First-principles data

DFT (PBEsol) gives ordered Al1.5In0.5O3 in Cm a calculated VBM–CBM gap of 3.14 eV. DFT (LDA) gives a (010) slab of Ta2NbP (about 14 Å thick (on the ordered crystal's own axes), with Mo for the outermost Nb) a calculated VBM–CBM gap of 0.00 eV. HISS gives ScSe2 in C2/m a calculated VBM–CBM gap of 1.31 eV. hybrid DFT (HSE06) gives TaMoFe4 in P-3m1 a calculated VBM–CBM gap of 0.00 eV. PBEsol+SOC predicts that the (110) surface of MoMn2Al in Fm-3m (4.1 Å film) (remark: doubtful) has a calculated VBM–CBM gap of 0.00 eV. hybrid DFT (HSE06) gives BeAg2GeTe4 in Fmm2 a calculated VBM–CBM gap of 0.00 eV. DFT (PBEsol) predicts that the (110) surface of YbAu2 in I4/mmm (7.8 Å film) has a calculated VBM–CBM gap of 0.00 eV. DFT (PBEsol) gives a (100)-oriented surface of Pd7InSb2As2 in C2/m (8.1 Å film) a calculated VBM–CBM gap of 0.00 eV. HSE06+D3(BJ) gives an isolated sheet of NbMoS3Se in Cm (1 layer) a calculated VBM–CBM gap of 0.44 eV. HLE16 gives Rb2CuAgZn2S4 in C2/m a calculated VBM–CBM gap of 3.48 eV. r2SCAN-L gives a (001)-oriented surface of RuNi4 in Immm (6.2 Å film) a calculated VBM–CBM gap of 0.00 eV. rVV10 gives a (0001) slab of Co2AlGe2 (about 9 Å thick (on the ordered crystal's own axes), with Si for the outermost Ge) a calculated VBM–CBM gap of 0.00 eV. SOGGA predicts that the (101) surface of CuAl2Se4 in I-42m (9.5 Å film) has a calculated VBM–CBM gap of 0.00 eV. vdW-DF-C09 predicts that the (11-20) surface of Co2NiCu in P3m1 (7.4 Å film) has a calculated VBM–CBM gap of 0.00 eV. HISS gives a (110)-oriented surface of MgWRh2 in P4/mmm (4.0 Å film) a calculated VBM–CBM gap of 0.00 eV. hybrid DFT (HSE06) predicts that the (100) surface of PbTi2O5 in Pmmn (5.6 Å film) has a calculated VBM–CBM gap of 4.07 eV.